Calculated properties

Calculations on a K-on-La substitution in T′-CuLa2O4 (1 of 10 replaced) with DFT (PBEsol) yield a density of states within about 0.4 eV of the Fermi level of 0.740 states/eV per atom.

With r²SCAN+SOC, we obtain for a Mo-on-Pd substitution in L12 Cu3Pd in Pm-3m, No. 221 (1 of 8 replaced) a density of states within about 0.4 eV of the Fermi level of 0.472 states/eV per atom.

Calculations on a neutral Mn vacancy defect in Sc-Mn-Al compound Sc2Mn3Al in R-3m, No. 166 (24-atom supercell) with r²SCAN+rVV10 yield a density of states within about 0.4 eV of the Fermi level of 0.918 states/eV per atom.

With DFT-LDA, we obtain for GaAlBa3GeSi in Cc, No. 9 a density of states within about 0.4 eV of the Fermi level of 0.463 states/eV per atom.

Calculations on neutral antisite Al on the Ga sublattice (site 1 of 2) in Zn-Ga-Al compound ZnGa3Al12 in P4/mmm, No. 123 (32-atom supercell) with r2SCAN meta-GGA yield a density of states within about 0.4 eV of the Fermi level of 0.381 states/eV per atom.

Calculations on the Ti-Mn-Al compound Ti2Mn4Al3 in P-3m1, No. 164 with BEEF-vdW yield a density of states within about 0.4 eV of the Fermi level of 0.701 states/eV per atom, a spin polarisation near the Fermi level of -57.78 % and a largest spin moment on one atom of 1.533 μB.

With DFT (PBEsol), we obtain for neutral antisite Ta on the Nb sublattice (site 4 of 5) in Nb5TaAs2P4 in Cm, No. 8 (36-atom supercell) a density of states within about 0.4 eV of the Fermi level of 0.239 states/eV per atom.

Calculations on a neutral Mg vacancy defect (site 3 of 3) in Sr-Mg-Y compound SrMg5Y4 in P4/mmm, No. 123 (40-atom supercell) with DFT (PBEsol) yield a density of states within about 0.4 eV of the Fermi level of 1.059 states/eV per atom.

Calculations on NpTe in Pm-3m with DFT (PBEsol) yield a density of states within about 0.4 eV of the Fermi level of 2.916 states/eV per atom, a spin polarisation near the Fermi level of 88.95 % and a largest spin moment on one atom of 4.103 μB.

Calculations on a S-on-N substitution (site 1 of 2) in ordered Ga2.5Al0.5NAs2 in Cm, No. 8 (1 of 6 replaced) with HSE03 yield a density of states within about 0.4 eV of the Fermi level of 0.101 states/eV per atom.

With r²SCAN+D3(BJ)-ATM, we obtain for Pt4VSSe9 in P3m1, No. 156 a density of states within about 0.4 eV of the Fermi level of 0.289 states/eV per atom, a spin polarisation near the Fermi level of 55.08 % and a largest spin moment on one atom of 1.651 μB.

Calculations on Au substituting for Zn (site 4 of 5) in Sr2PtZn7 in C222 (1 in 21) with DFT (PBEsol) yield a density of states within about 0.4 eV of the Fermi level of 0.455 states/eV per atom.

Calculations on the neutral C self-interstitial in vanadium carbide (V4C3) in Cmmm, No. 65 (28-atom supercell) with HISS yield a density of states within about 0.4 eV of the Fermi level of 0.381 states/eV per atom.

Calculations on niobium selenide (Nb5Se4) in I4/m, No. 87 with r2SCAN meta-GGA yield a density of states within about 0.4 eV of the Fermi level of 0.515 states/eV per atom.

Calculations on niobium vanadium molybdenum silicide (Nb3VMo2Si4) in Amm2, No. 38 with r²SCAN-L yield a density of states within about 0.4 eV of the Fermi level of 0.674 states/eV per atom.

Calculations on nickel copper silicide (NiCu2Si) in I-4m2, No. 119 with DFT-LDA yield a density of states within about 0.4 eV of the Fermi level of 0.427 states/eV per atom.

With DFT (PBEsol), we obtain for Cu2Ge in P4/nmm a density of states within about 0.4 eV of the Fermi level of 0.326 states/eV per atom.

Calculations on neutral antisite Rh on the Ge sublattice in lanthanum rhodium germanide (La2Rh3Ge) in R-3m, No. 166 (24-atom supercell) with DFT (PBEsol) yield a density of states within about 0.4 eV of the Fermi level of 0.519 states/eV per atom.

With optB88-vdW, we obtain for a neutral In vacancy defect in strontium calcium indium germanide (SrCa2In2Ge) in Cmcm, No. 63 (36-atom supercell) a density of states within about 0.4 eV of the Fermi level of 0.548 states/eV per atom.

With HSE06 hybrid DFT, we obtain for Si substituting for Ga in Hf2GaC in R3m (1 in 7) a density of states within about 0.4 eV of the Fermi level of 0.263 states/eV per atom.

With r2SCAN meta-GGA, we obtain for AgCu2Al2In2 in Amm2 a density of states within about 0.4 eV of the Fermi level of 0.345 states/eV per atom.

With rMS-RPBEl, we obtain for a neutral H interstitial in Ti2Au in I4/mmm (27-atom cell) a density of states within about 0.4 eV of the Fermi level of 0.751 states/eV per atom.

With r2SCAN meta-GGA, we obtain for the Y-Cu-Au-Zn compound Y8CuAu5Zn2 in I4/mmm, No. 139 a density of states within about 0.4 eV of the Fermi level of 0.588 states/eV per atom and an energy of mixing from Y4Au3Zn and Y4Cu3Zn in the P4/mmm structure of -1.837 meV/atom.

Calculations on niobium sulfide (Nb3S4) in P6_3/m, No. 176 with r²SCAN+rVV10 yield a density of states within about 0.4 eV of the Fermi level of 0.407 states/eV per atom.

With HSE06 hybrid DFT, we obtain for Bi substituting for In (next to 2 In and 10 Sr) in Sr7In3O2 in P2/m (1 in 6) a density of states within about 0.4 eV of the Fermi level of 0.324 states/eV per atom.

Calculations on a neutral Al-on-Cu antisite in TaCuAl2 in P4/mmm (32-atom cell) with TASK yield a density of states within about 0.4 eV of the Fermi level of 0.236 states/eV per atom.

With vdW-DF2, we obtain for a Hg-on-Al substitution (next to 6 Al, 3 Ta and 3 Ti) in titanium tantalum aluminum carbide (Ti3Ta2Al2C3) in R3m, No. 160 (1 of 8 replaced) a density of states within about 0.4 eV of the Fermi level of 0.376 states/eV per atom.

Calculations on copper gold indium antimonide (Cu2Au2InSb) in Imm2, No. 44 with DFT (PBEsol) yield a density of states within about 0.4 eV of the Fermi level of 0.285 states/eV per atom.

Calculations on a neutral Rh-on-Mg antisite in MgRh4Zn3 in R-3m (32-atom cell) with r2SCAN meta-GGA yield a density of states within about 0.4 eV of the Fermi level of 0.743 states/eV per atom.

With MS-B86bl, we obtain for a Ta-on-Hf substitution in ordered Hf0.5Zr1.5C in P-3m1, No. 164 (25% Ta substitution) a density of states within about 0.4 eV of the Fermi level of 0.764 states/eV per atom.

With DFT (PBEsol), we obtain for a Pb-on-Sn substitution (site 1 of 3) in Ba-Ir-Ag-Sn compound Ba2Ir3AgSn4 in C222, No. 21 (1 of 12 replaced) a density of states within about 0.4 eV of the Fermi level of 0.681 states/eV per atom.

With DFT (PBEsol), we obtain for Ca2Pt3Zn in R-3m a density of states within about 0.4 eV of the Fermi level of 0.364 states/eV per atom.